* YWO4 (C2): r2SCAN+U average vibrational frequency of the yttrium atoms 185 cm^-1, average vibrational frequency of the tungsten atoms 178 cm^-1, average vibrational frequency of the oxygen atoms 449 cm^-1
* trigonal Pb<sub>2</sub>(BO<sub>3</sub>)Br (P321): r²SCAN average vibrational frequency of the lead atoms 82 cm^-1, average vibrational frequency of the boron atoms 876 cm^-1, average vibrational frequency of the oxygen atoms 456 cm^-1, average vibrational frequency of the bromine atoms 64 cm^-1
* orthorhombic AgMnCrS<sub>4</sub> (Imma): r²SCAN phonon band centre 226 cm^-1, Debye temperature θ<sub>D</sub> from the average phonon frequency 433 K, maximum phonon gap width Δω<sub>max</sub> 0 cm^-1, vibrational energy at 0 K 42.0 meV/atom, specific heat c<sub>v</sub> at 298 K 0.455 kJ/(kg K)
* monoclinic SrSn(PO<sub>4</sub>)<sub>2</sub> (C2/c): r²SCAN average vibrational frequency of the strontium atoms 121 cm^-1, average vibrational frequency of the tin atoms 214 cm^-1, average vibrational frequency of the phosphorus atoms 649 cm^-1, average vibrational frequency of the oxygen atoms 515 cm^-1
* alpha-PbO (P4/nmm): r2SCAN+rVV10 average vibrational frequency of the lead atoms 95 cm^-1, average vibrational frequency of the oxygen atoms 350 cm^-1
* Fe3C-type Pd<sub>3</sub>Si: r²SCAN average vibrational frequency of the palladium atoms 136 cm^-1, average vibrational frequency of the silicon atoms 311 cm^-1
* orthorhombic MnScInS<sub>4</sub> (Imma): r²SCAN average vibrational frequency of the manganese atoms 131 cm^-1, average vibrational frequency of the scandium atoms 201 cm^-1, average vibrational frequency of the indium atoms 124 cm^-1, average vibrational frequency of the sulfur atoms 234 cm^-1
* orthorhombic CsSc(SeO<sub>3</sub>)<sub>2</sub> (Pnma): r²SCAN average vibrational frequency of the cesium atoms 58 cm^-1, average vibrational frequency of the scandium atoms 272 cm^-1, average vibrational frequency of the selenium atoms 255 cm^-1, average vibrational frequency of the oxygen atoms 411 cm^-1
* triclinic AgPdF<sub>6</sub> (P-1): r²SCAN average vibrational frequency of the silver atoms 144 cm^-1, average vibrational frequency of the palladium atoms 270 cm^-1, average vibrational frequency of the fluorine atoms 308 cm^-1
* orthorhombic AgCrHfS<sub>4</sub> (Imma): r²SCAN average vibrational frequency of the silver atoms 89 cm^-1, average vibrational frequency of the chromium atoms 214 cm^-1, average vibrational frequency of the hafnium atoms 99 cm^-1, average vibrational frequency of the sulfur atoms 264 cm^-1
* trigonal SrZnPdF<sub>6</sub> (P312): r²SCAN average vibrational frequency of the strontium atoms 136 cm^-1, average vibrational frequency of the zinc atoms 188 cm^-1, average vibrational frequency of the palladium atoms 162 cm^-1, average vibrational frequency of the fluorine atoms 264 cm^-1
* rhombohedral Sc<sub>5</sub>SeS<sub>4</sub> (R-3m): r²SCAN average vibrational frequency of the scandium atoms 172 cm^-1, average vibrational frequency of the selenium atoms 155 cm^-1, average vibrational frequency of the sulfur atoms 273 cm^-1